First-principles data

formula; case; functional; remark; E_seg^FS, interstitial solute from bulk CuAl2 to the CuAl2 fracture surface (negative = bound) [eV]
interstitial N at the coincidence interface of Al-terminated θ-CuAl2(001) with TiN(001); one solute atom per 0.72 nm², matched at 1:4 surface cells, rotated by 0°, TiN strained by 0.3% and 0.3%; DFT-r2SCAN; "not checked against measurements; an idealized interface, with no sites tried inside the TiN"; -0.08